DFT results

compound; space group; theory; result
LiNdSn₂; Cmcm; r2SCAN; "shortest Li–Sn bond length 2.51 Å; shortest Nd–Sn bond length 3.41 Å"
Hf₆CuIn₂; P6̄2m; r2SCAN; "average Bader volume per Hf atom 19.0 Å3; average Bader volume per Cu atom 20.7 Å3; average Bader volume per In atom 26.9 Å3"
Mg₉Si₅; R3̄; r2SCAN; "electron effective mass in the ab plane 0.34 mₑ; electron effective mass along the c axis 0.26 mₑ"
Ag₂Bi₂O₂SeS; P4mm; r2SCAN; "density-of-states mass of conduction electrons 0.25 mₑ; effective density of states for electrons at room temperature 3.2e+18 cm⁻³; CB1–CB2 separation 0.40 eV; effective hole mass 0.61 mₑ; density-of-states mass md* for holes 2.1 mₑ; NV (300 K) 7.6e+19 cm⁻³"
TiPdAg; P4/nmm; r2SCAN; "average Bader volume per Ti atom 12.2 Å3; average Bader volume per Pd atom 19.3 Å3; average Bader volume per Ag atom 17.2 Å3"
Sc₅TiC₄; C2/m; r2SCAN; ΔEf -0.62 eV/atom
ordered TaW₀.₇₅Mo₀.₂₅; Pmmm; r2SCAN; "Drude plasma frequency 7.19 eV; r.m.s. Fermi speed 6.61 ×10⁵ m/s; ρλ 7.17 ×10⁻¹⁶ Ω m²; minimum plasma energy ħω_p 6.42 eV; largest principal value of ωp 7.88 eV; figure of merit ρλ along the optimal transport axis 5.94 ×10⁻¹⁶ Ω m²"
Mn₂Pd₉Bi; P4/mmm; r2SCAN; "normalized volume derivative of the magnetic moment, (V/M)(dM/dV) 0.32; bulk modulus (K) 154 GPa"
Mg₂CuGe; P2₁/m; r2SCAN; mean interband ε″ (800–2500 nm) 32
Ca5Pt; Pnma; r2SCAN; bulk resistivity times mean free path along the axis where the product is largest 32.4 ×10⁻¹⁶ Ω m²
LiZrO(PO₄); C2/c; r2SCAN; "me*[010] 1.5 mₑ; electron m* at 9° relative to [101̄] 1.8 mₑ; electron m* at 9° relative to [101] 4.5 mₑ"
La₂Ni₂Cu; P4/mbm; r2SCAN; "lightness in the CIE L*a*b* color space 82; a* 1; CIELAB b* (+ yellow, − blue) 3; CIE 1976 a,b chroma 3"
Rb₆Cl₅F; C2/m; HSE06; "calculated minimum vertical gap between the valence and conduction bands 6.31 eV; calculated SOC-corrected band gap 6.28 eV"
Cs2InSb; Amm2; r2SCAN+rVV10; "convex hull distance ΔE_hull 86 meV/atom; cohesive energy per atom 2.23 eV/atom; calculated density 4.35 g/cm³; formation energy with SOC -0.481 eV/atom"
Cs3PaNp2Se6; C2/m; HSE06; calculated energy gap 0.00 eV
TlRhPaS₃; Cmcm; r2SCAN; "Tl 6s partial density of states at the Fermi level per eV per Tl atom 0.009; Tl 6p partial density of states at the Fermi level per eV per Tl atom 0.013; Rh 4d partial density of states at the Fermi level per eV per Rh atom 0.50; Pa 6d partial density of states at the Fermi level per eV per Pa atom 0.033; Pa 5f partial density of states at the Fermi level per eV per Pa atom 0.17; S 3p partial density of states at the Fermi level per eV per S atom 0.062"
Sr2Ag3US6; C2/m; r2SCAN; total magnetic moment per atom 0.00 μB/atom
Ba₂Ir₄Sn₃Sb; P4̄m2; r2SCAN; DOS at EF with SOC 0.51 per eV per atom
LaTiSiO5; C2/c; r2SCAN+U shifted to the HSE06 gap; "refractive index at 589 nm for light polarized almost perpendicular to the bc plane 1.91; refractive index n along [010] at λ = 589 nm 1.96; index of refraction at 589 nm for light polarized 10° from the c-axis 1.99"
BaAl2H8; R-3m; HSE06; "calculated minimum vertical gap between the valence and conduction bands 5.17 eV; calculated SOC-corrected band gap 4.84 eV"
Sn4SiSe6; Cc; HSE06; calculated energy gap 1.53 eV
La₃Al₂Si₃; Cmcm; r2SCAN; volume per atom 24.1 Å^3/atom
TiAg₄Zn₅; P4/mmm; r2SCAN; "interband imaginary permittivity ε″ at 0.5 eV 93; interband imaginary permittivity ε″ at 0.75 eV 48; interband imaginary permittivity ε″ at 1 eV 37; interband imaginary permittivity ε″ at 1.25 eV 22; interband imaginary permittivity ε″ at 1.5 eV 16; interband imaginary permittivity ε″ at 2 eV 17"
Li₂PrCoH₈; P3̄m1; r2SCAN; "electron effective mass in the ab plane 0.82 mₑ; electron effective mass along the c axis 0.47 mₑ"